DFT results

Ag1 Al4 In3 Sr2 (No. 115)
functional: r2SCAN
average imaginary part of the interband relative permittivity (800–2500 nm): 25

Cu4 Mg1 Sn1 (No. 216)
functional: r2SCAN
average imaginary part of the interband relative permittivity (800–2500 nm): 34

Hf2TaZn6 (P6/mmm)
functional: r2SCAN
average imaginary part of the interband relative permittivity (800–2500 nm): 24

Ir1 Sr3 Zn1 (No. 59)
functional: r2SCAN
average imaginary part of the interband relative permittivity (800–2500 nm): 20

La2MgBi (P4/mmm)
functional: r²SCAN+rVV10
average imaginary part of the interband relative permittivity (800–2500 nm): 21

Ag4 Ge2 La3 Sn2 (No. 71)
functional: r2SCAN
average imaginary part of the interband relative permittivity (800–2500 nm): 19

Pd5In2Ge (Pbam)
functional: r2SCAN
average imaginary part of the interband relative permittivity (800–2500 nm): 46

Ba2 Sc1 Sn4 Zn3 (No. 115)
functional: r2SCAN
average imaginary part of the interband relative permittivity (800–2500 nm): 19

Ir6 Ti1 W1 (No. 187)
functional: r2SCAN
average imaginary part of the interband relative permittivity (800–2500 nm): 30

Al4 Co1 Mg1 (No. 51)
functional: r2SCAN
average imaginary part of the interband relative permittivity (800–2500 nm): 34

Al1 Ba2 Sn4 Zn3 (No. 115)
functional: r2SCAN
average imaginary part of the interband relative permittivity (800–2500 nm): 19

C1 Rh1 Ru2 Y1 (No. 123)
functional: r2SCAN
average imaginary part of the interband relative permittivity (800–2500 nm): 22

Ga2 Ru3 Zr2 (No. 12)
functional: r2SCAN
average imaginary part of the interband relative permittivity (800–2500 nm): 21

Cu5 Pt6 Si1 (No. 65)
functional: r2SCAN
average imaginary part of the interband relative permittivity (800–2500 nm): 29

Ir1 La2 Pt1 (No. 164)
functional: r2SCAN
average imaginary part of the interband relative permittivity (800–2500 nm): 20

LuIrSi (Pnma)
functional: r2SCAN
average imaginary part of the interband relative permittivity (800–2500 nm): 20